DFT-r2SCAN gives the Mo-Ti complex formed by replacing two Cu atoms with one Mo and one Ti in Cu in Fm-3m, cubic (108-site supercell) a Mo–Ti separation in the most stable configuration found of 2.49 angstrom.